Calculated properties

With HSE06-D3(BJ)//r2SCAN+rVV10, we obtain for the reaction O-H* + Ta(NtBu)(NEt2)3 → O-Ta(NtBu)(NEt2)2* + HNEt2 (first ligand exchange) on OH-terminated amorphous Ta2O5 (4.7 OH/nm²) (A = 1.27 nm² per surface cell) (remark: not checked against measurements; one patch of a glass that a learned potential made) a precursor-state adsorption energy before reaction (negative = bound) of -1.88 eV, a net reaction energy including product desorption, from separated reactants to separated products of -2.16 eV, an E(separated products, best site found) − E(separated reactants) of -2.39 eV, a reaction energy excluding product desorption (separated reactants to adsorbed products) of -2.86 eV and an energy cost of desorbing the gaseous product from the surface of 0.69 eV.
With ωB97X-D3(BJ) (ωB97X-V for some structures), we obtain for the gas-phase reaction MoO2(acac)2 + cyclo[NHSiH2NHSiH2] → MoO(cyclo[NSiH2NHSiH2])(acac)2(OH) (second reactant: a molecular model of a silazane ring of two Si; surface modeled: silicon nitride; acac: acetylacetonate) (remark: a structure keeps a stray imaginary mode) a ΔS_rxn at 298 K and 1 bar of -177.1 J/(mol K) and a zero-point energy difference (products minus reactants) of -0.9 kJ/mol.
Calculations on RhSi (No. 198) (B20 structure, relaxed tension in the [100] direction) with r2SCAN yield a transverse strain along [010] at 6.2% tensile strain of -1.8 % and a transverse strain along [010] at 7.5% tensile strain of -2.0 %.
With LDA, we obtain for antipolar orthorhombic Hf0.5Zr0.5O2 (Pbca) with 3.12% of the cations replaced by Y and 1.56% of the anions by H (unstressed, disorder represented by a single Zr16Hf15YO63H quasirandom cell) (remark: not checked against measurements) a ΔE vs. Pca2_1 of -13.0 meV per formula unit.
Calculations on an In atom (bonded to 5 O and 1 H; to 5 O without the defect; 2.31 Å from the defect) at an O vacancy with one H 3.7 Å away (charge +1; as H on metal; the missing O was bonded to 3 In and 1 Zn; the metals nearest to the vacant site are Zn at 1.6 Å, In at 2.1 Å, In at 2.6 Å, Zn at 3.0 Å and In at 3.0 Å) in amorphous indium gallium zinc oxide with an atomic ratio of In:Ga:Zn = 5:1:3 with r2SCAN (remark: such values missed their lab check, which had only other elements; a learned potential made the glass) yield an indium-115 quadrupolar coupling C_Q of 309 MHz and a quadrupole asymmetry parameter η of 0.34.
Calculations on a metal with a share of the trapped electrons at an O vacancy holding one H (charge -1; with two electrons trapped on metals) in amorphous indium gallium zinc oxide with an atomic ratio of In:Ga:Zn = 3:1:2 with r2SCAN (remark: such values missed their lab check, which had only other elements; a learned potential made the glass; most sites may ionize in a larger cell; some sites aren't minima in HSE06; some sites include a lasting rearrangement of the glass; most sites are probably less stable than at charge +1) yield an average absolute ¹¹⁵In quadrupole coupling constant C_Q over 28 sites occupied by In of 260 MHz, a ¹¹⁵In C_Q magnitude (min. of 28 In sites) of 78 MHz, a largest ¹¹⁵In NMR quadrupolar coupling magnitude C_Q among 28 sites where the atom in question is indium of 416 MHz, a variability (1 SD) in the magnitude of the ¹¹⁵In QCC (C_Q) across 28 In-occupied sites of 88 MHz, a site-averaged magnitude of C_Q for ¹¹⁵In coordinated to 3 O (10 sites) of 290 MHz and a site-averaged magnitude of C_Q for ¹¹⁵In coordinated to 4 O (6 sites) of 248 MHz.
With PBEsol, we obtain for the polar Pca2₁ phase of HfO2 with 6.25 cat.% Sr and compensating vacancies on 3.12% of O sites ((111) thin film, 0% epitaxial strain, one Hf30Sr2O62 SQS supercell, lowest unconstrained path found for ferroelectric switching of 32 f.u.) (remark: not checked against measurements) a polarisation switching barrier of 26.3 meV per formula unit.
With DD-r2SCAN, we obtain for a Se atom occupying an O lattice site (Se_O) in bixbyite In2O3 (net magnetization 1 μB (q = +5), 0 μB (q = +4)) (remark: it has rearranged away from the named sites; one charge is never the lowest (negative U); an unsure charge correction; from an extrapolated curve; such barriers missed their lab check, and real ones can be far lower) a classical electron-capture energy barrier from the crossing of the configuration-coordinate curves, initial charge +5 of 1.15 eV.
Calculations on the reaction O-SiH(NMe2)2* + NH3 → O-Si(NH2)(NMe2)2* + H2 (co-reactant's ligand exchange; following O-H* + SiH(NMe2)3 → O-SiH(NMe2)2* + HNMe2; the grafted Si is bonded to one O of the surface) on α-cristobalite SiO2(101) with a single-silanol surface concentration of 4.9 × 10¹⁴ cm⁻² (in-plane supercell area of 1.63 nm²) with r2SCAN+rVV10 (remark: not checked against measurements) yield an energy of adsorption of the unreacted species (exothermic taken as negative) of -0.65 eV, a reaction energy after byproduct desorption, relative to the separated reactants of -0.64 eV, a reaction energy at the best site found, after byproduct desorption and relative to the separated reactants of -0.76 eV and an energy change on going from infinitely separated reactants to surface-bound products, before any desorb of -0.26 eV.
Calculations on gaseous CoCp(CO)(CNMe)⁻ (doublet, anion of: carbonyl(cyclopentadienyl)(methyl isocyanide)cobalt) with ωB97X-D3(BJ) yield a ZPE of 3.700 eV.
Calculations on an O atom (bonded to 2 In and 2 Ga; 3.94 Å from the defect) at interstitial H (charge -1; as H on metal; nearest metals Ga at 1.7 Å, Ga at 1.9 Å, Ga at 2.8 Å, Ga at 2.9 Å and In at 3.3 Å) in amorphous indium gallium zinc oxide with an atomic ratio of In:Ga:Zn = 3:2:1 with r2SCAN (remark: not checked against measurements; a learned potential made the glass; usually not the lowest form at this charge; without the cell's charged background, about 0.2 eV higher per unit of positive charge; with the core hole its sign may differ) yield an initial-state ΔBE(O 1s) vs. the O mean in the defect-free film of -0.02 eV and an initial-state contribution to the O 1s binding energy shift, referenced to the same atom with no defect present of -0.14 eV.
With r2SCAN, we obtain for interstitial Cl in Hf (P63/mmc) (most stable site, Cl next to 6 Hf) (remark: rough, from a coarse k-mesh) a relaxation volume ΔV_rel of 17.9 Å³.
Calculations on thermal ALD of MoSi2 on Mo/Si-terminated tetragonal MoSi2(110) from Mo(N(CH3)2)4, then SiH3CH3 (doses: 10 Pa for 2 s then 100 Pa for 10 s, with 5 s purges) with a mean-field microkinetic model on rev-vdW-DF2 (worse than guessing on published processes) (remark: this model missed its lab check; growth from the precursor alone may be false; the model has no sink for the precursor's carbon, so any that stays limits growth; saturation is unsure, as dense layers rebuild the surface; no growth of MoSi2, with solid C favoured; that may be false, as this functional puts deposition too far uphill) yield a net number of Mo atoms deposited per unit area per cycle at 100 °C of 0.00 atoms/nm² and a net number of Si atoms deposited per unit area per cycle at 100 °C of 0.00 atoms/nm².
Calculations on the O-on-C substitutional center near the interface of SiO2 with the polar basal planes of 4H-SiC (0.5 Å deep in 4H-SiC from interface 1, SiO2 on the (0001) Si face, 4-fold Si-coordinated site) with HISS (remark: one site in one model; its depth differs with its charge; the same calculation in HSE06 missed its lab check) yield a spacing of the (q/q−1) and (q+1/q) charge transition levels, U_eff = ε(q/q−1) − ε(q+1/q), at q = +1 of 0.65 eV.
Calculations on a Ga atom (bonded to 4 O; 3.51 Å from the defect) at an O vacancy with one H 3.7 Å away (charge -1; as H on metal; the missing O was bonded to 1 In and 2 Ga; the metals nearest to the vacant site are In at 1.5 Å, In at 2.0 Å, In at 2.4 Å, In at 3.3 Å and Ga at 3.3 Å) in amorphous In-Ga oxide (In:Ga = 1:1) with LAK on r2SCAN geometries (remark: such values missed their lab check; a learned potential made the glass; it may ionize in a larger cell; metals trap two of the electrons, and in HSE06 such forms are almost never as stable as charge +1) yield a gallium-71 quadrupolar coupling C_Q of 15.9 MHz.
Calculations on a Cr atom occupying a Zr lattice site (Cr_Zr) in monoclinic O2Zr (charge 0, spin 1, about C1 symmetry, nucleus: Zr with 7 O at 2.04 to 2.28 Å, 3.1 Å from the atom with the most spin) with DD-PBE0 on HSE06 geometries (remark: not checked against measurements) yield a quadrupole interaction constant eQV_zz/h for zirconium-91 of -25.8 MHz.
With r2SCAN, we obtain for (0001) cleavage through a layer of substitutional Pb on Ru sites in Ru (No. 194) (3.95 Pb atoms/nm² (1 per 4 primitive in-plane cells), charge-neutral supercell, cleavage plane between atomic layers 2.13 Å apart, Pb in the crystal prior to cleavage) (remark: r2SCAN probably overstates the clean faces' magnetism) a q_Bader(Pb) of 0.43 e, a nearest Pb–Ru separation of 2.704 Å and a sheet-normal dilatation of 0.17 Å.
With RPBE//rev-vdW-DF2, we obtain for the reaction TiCpCl3* → TiCl3* + (Cp)* on Si-terminated C54-TiSi2(111) precovered with 8.8 Si per nm² (in-plane cell area 1.36 nm²) a saddle-point energy with respect to the gaseous reactant of 2.42 eV.
With HSE06, we obtain for the complex formed by a Hf atom occupying an Al lattice site and a Hf atom occupying an Al lattice site (Hf_Al–Hf_Al) in θ-Al2O3 (No. 12) (charge-state-specific ground-state geometry) (remark: the pair may not be bound; not checked against measurements) a change in defect formation energy at -1.5% volumetric strain under hydrostatic deformation, charge state +2, Fermi level at the VBM of 418 meV, a change in defect formation energy at +1.5% volumetric strain under hydrostatic deformation, charge state +2, Fermi level at the VBM of -412 meV, a strain-induced shift in formation energy under -2% in-plane biaxial strain on (001), q = +2, E_F = E_VBM of 850 meV, a strain-induced shift in formation energy under +2% in-plane biaxial strain on (001), q = +2, E_F = E_VBM of -881 meV, a change in defect formation energy at -1% strain under uniaxial stress along [100], charge state +2, Fermi level at the VBM of 90 meV and a change in defect formation energy at +1% strain under uniaxial stress along [100], charge state +2, Fermi level at the VBM of -95 meV.
With HISS, we obtain for Cl occupying the oxygen site in amorphous 10:1:1 In-Ga-Zn oxide (O site originally coordinated by four In atoms at 2.15, 2.15, 2.21 and 2.21 Å) (remark: a learned potential made the glass; not checked against measurements; one site in one model) a Fermi level, counted upwards from the conduction band minimum, at which the ion takes two electrons and parts into a neutral O vacancy and a distant ion (charge +1) of -0.31 eV.
Calculations on the reaction Al(CH3O)(CH3)* → Al(CH3)* + CH3O* on Al-terminated D023-ZrAl3(110) with optB88-vdW//rev-vdW-DF2 (remark: the same calculation in rev-vdW-DF2 missed its lab check) yield a forward barrier E_a,fwd, referenced to the adsorbed reactant of 0.61 eV.
Calculations on the reaction Mo(C6H6)* → Mo(cyclo[CCHCHCHCHCH])* + H* on Mo(321) with rev-vdW-DF2 (remark: this method missed its lab check; an adsorbate's ring lies on the surface, and has nearly left its metal; the barrier may be too low, as DFT didn't follow the whole path) yield a forward barrier E_a,fwd, referenced to the adsorbed reactant of 0.76 eV.
With PBEsol on HSE06 geometries, we obtain for the complex formed by a Ca atom occupying a Hf lattice site and a Ta atom occupying a Hf lattice site (Ca_Hf–Ta_Hf) in monoclinic HfO2 (charge 0, spin 1/2, about C1 symmetry, nucleus: Hf with 7 O at 1.97 to 2.38 Å, 2.11 Å from the atom with the most spin) (remark: this charge is never the stable one; the isotropic part lacks core polarization) a Hf-177 isotropic HFCC of -15.5 MHz and an axial part (A∥ − A_iso)/2 of the ¹⁷⁷Hf hyperfine tensor of 2.15 MHz.
Calculations on the gas-phase dissociative electron attachment e⁻ + YCl3(NMe3) → YCl3⁻ + NMe3 with B2GP-PLYP-D3(BJ)//ωB97X-D3(BJ) (remark: not checked against measurements) yield a thermochemical threshold E_th(0 K) of 0.35 eV.